Computed values

ZnWN2 (P63/mmc), holes by r2SCAN+SOC (remark: The undoped crystal's own electrons and holes change the coefficient by 10 μV/K or more up to 10¹⁸ per cm³ at 600 K and up to 10¹⁹ at 900 K, and the second set's often at heavier doping and lower temperature too. Those values, of which some even have their sign reversed, hang on the gap, and on giving electrons and holes the same relaxation time. r2SCAN usually makes a gap too narrow. HSE06 gives these bands a gap of 0.95 eV) -> Seebeck coefficient at 300 K (doping 1e+18 per cm³) 438 μV/K, Seebeck coefficient at 300 K (doping 1e+19 per cm³) 243 μV/K, Seebeck coefficient at 300 K (doping 1e+20 per cm³) 85 μV/K
Ag₂Se₄SnSr (#23), electron carriers by HSE06+SOC -> Seebeck coefficient at 300 K (doping 1e+18 per cm³) -321 μV/K, Seebeck coefficient at 300 K (doping 1e+19 per cm³) -143 μV/K, Seebeck coefficient at 300 K (doping 1e+20 per cm³) -39 μV/K
O₆TeTiZn (#163), p-type carriers by HSE06+SOC -> Seebeck coefficient at 300 K (doping 1e+18 per cm³) 800 μV/K, Seebeck coefficient at 300 K (doping 1e+19 per cm³) 602 μV/K, Seebeck coefficient at 300 K (doping 1e+20 per cm³) 404 μV/K, Seebeck coefficient at 300 K (doping 1e+21 per cm³) 208 μV/K
Na3As-type Na₃Sb, p-type carriers by r2SCAN+SOC (remark: The undoped crystal's own electrons and holes change the coefficient by 10 μV/K or more up to 10¹⁸ per cm³ at 900 K, and the second set's often at heavier doping and lower temperature too. Those values hang on the gap, and on giving electrons and holes the same relaxation time. r2SCAN usually makes a gap too narrow. HSE06 gives these bands a gap of 0.85 eV) -> Seebeck coefficient at 300 K (doping 1e+18 per cm³) 473 μV/K, Seebeck coefficient at 300 K (doping 1e+19 per cm³) 282 μV/K, Seebeck coefficient at 300 K (doping 1e+20 per cm³) 138 μV/K, Seebeck coefficient at 300 K (doping 1e+21 per cm³) 62 μV/K
BaMgO₇Si₂Sr (#4), p-type carriers by HSE06+SOC (remark: The holes are so heavy that they may hop rather than move in bands, which the calculation assumes) -> Seebeck coefficient at 300 K (doping 1e+18 per cm³) 763 μV/K, Seebeck coefficient at 300 K (doping 1e+19 per cm³) 564 μV/K, Seebeck coefficient at 300 K (doping 1e+20 per cm³) 366 μV/K, Seebeck coefficient at 300 K (doping 1e+21 per cm³) 170 μV/K
chalcopyrite LiInSe2 (I-42d), holes by r2SCAN+SOC -> Seebeck coefficient at 300 K (doping 1e+18 per cm³) 524 μV/K, Seebeck coefficient at 300 K (doping 1e+19 per cm³) 332 μV/K, Seebeck coefficient at 300 K (doping 1e+20 per cm³) 168 μV/K, Seebeck coefficient at 300 K (doping 1e+21 per cm³) 57 μV/K
Na₂O₆Si₂Zn (#43), electron carriers by HSE06+SOC -> Seebeck coefficient at 300 K (doping 1e+18 per cm³) -397 μV/K, Seebeck coefficient at 300 K (doping 1e+19 per cm³) -207 μV/K, Seebeck coefficient at 300 K (doping 1e+20 per cm³) -65 μV/K
HoCuPb (P63mc), electrons by hybrid DFT (HSE06) -> Seebeck coefficient at 300 K (doping 1e+18 per cm³) -10 μV/K, Seebeck coefficient at 300 K (doping 1e+19 per cm³) -10 μV/K, Seebeck coefficient at 300 K (doping 1e+20 per cm³) -10 μV/K, Seebeck coefficient at 300 K (doping 1e+21 per cm³) -11 μV/K
WC-type NbN (P-6m2), holes by r2SCAN+SOC (remark: The undoped crystal's own electrons and holes change the coefficient by 10 μV/K or more up to 10²⁰ per cm³ at 300 K, up to 10²¹ at 600 K and up to 10²¹ at 900 K, and the second set's often at heavier doping and lower temperature too. Those values hang on the overlap, and on giving electrons and holes the same relaxation time. r2SCAN can close a real gap. HSE06 gives these bands no gap) -> Seebeck coefficient at 300 K (doping 1e+18 per cm³) 29 μV/K, Seebeck coefficient at 300 K (doping 1e+19 per cm³) 29 μV/K, Seebeck coefficient at 300 K (doping 1e+20 per cm³) 32 μV/K, Seebeck coefficient at 300 K (doping 1e+21 per cm³) 40 μV/K
AsFO₄Zr (#12), electron carriers by r2SCAN+SOC -> Seebeck coefficient at 300 K (doping 1e+18 per cm³) -651 μV/K, Seebeck coefficient at 300 K (doping 1e+19 per cm³) -456 μV/K, Seebeck coefficient at 300 K (doping 1e+20 per cm³) -278 μV/K, Seebeck coefficient at 300 K (doping 1e+21 per cm³) -128 μV/K
Bi₃Mg₂O₁₄Sb₃ (#166), electron carriers by r2SCAN+SOC -> Seebeck coefficient at 300 K (doping 1e+18 per cm³) -485 μV/K, Seebeck coefficient at 300 K (doping 1e+19 per cm³) -290 μV/K, Seebeck coefficient at 300 K (doping 1e+20 per cm³) -123 μV/K, Seebeck coefficient at 300 K (doping 1e+21 per cm³) -68 μV/K
La₂MgO₄ (#139), electron carriers by r2SCAN+SOC -> Seebeck coefficient at 300 K (doping 1e+18 per cm³) -422 μV/K, Seebeck coefficient at 300 K (doping 1e+19 per cm³) -230 μV/K, Seebeck coefficient at 300 K (doping 1e+20 per cm³) -78 μV/K
BiISe (#62), electron carriers by r2SCAN+SOC (remark: The undoped crystal's own electrons and holes change the coefficient by 10 μV/K or more up to 10¹⁸ per cm³ at 900 K, and the second set's often at heavier doping and lower temperature too. Those values hang on the gap, and on giving electrons and holes the same relaxation time. r2SCAN usually makes a gap too narrow. HSE06 gives these bands a gap of 1.39 eV) -> Seebeck coefficient at 300 K (doping 1e+18 per cm³) -581 μV/K, Seebeck coefficient at 300 K (doping 1e+19 per cm³) -382 μV/K, Seebeck coefficient at 300 K (doping 1e+20 per cm³) -184 μV/K, Seebeck coefficient at 300 K (doping 1e+21 per cm³) -21 μV/K
P₃Sn (#166), electron carriers by r2SCAN+SOC (remark: The undoped crystal's own electrons and holes change the coefficient by 10 μV/K or more up to 10²¹ per cm³ at 300 K, up to 10²¹ at 600 K and up to 10²¹ at 900 K, and the second set's often at heavier doping and lower temperature too. Those values, of which some even have their sign reversed, hang on the overlap, and on giving electrons and holes the same relaxation time. r2SCAN can close a real gap. HSE06 gives these bands no gap) -> Seebeck coefficient at 300 K (doping 1e+18 per cm³) 3 μV/K, Seebeck coefficient at 300 K (doping 1e+19 per cm³) 3 μV/K, Seebeck coefficient at 300 K (doping 1e+20 per cm³) 3 μV/K, Seebeck coefficient at 300 K (doping 1e+21 per cm³) 4 μV/K
BaBr₂O₆ (#15), electron carriers by HSE06+SOC -> Seebeck coefficient at 300 K (doping 1e+18 per cm³) -657 μV/K, Seebeck coefficient at 300 K (doping 1e+19 per cm³) -458 μV/K, Seebeck coefficient at 300 K (doping 1e+20 per cm³) -261 μV/K, Seebeck coefficient at 300 K (doping 1e+21 per cm³) -77 μV/K
CaCrMg₂N₄ (#31), p-type carriers by HSE06+SOC -> Seebeck coefficient at 300 K (doping 1e+18 per cm³) 701 μV/K, Seebeck coefficient at 300 K (doping 1e+19 per cm³) 503 μV/K, Seebeck coefficient at 300 K (doping 1e+20 per cm³) 306 μV/K, Seebeck coefficient at 300 K (doping 1e+21 per cm³) 125 μV/K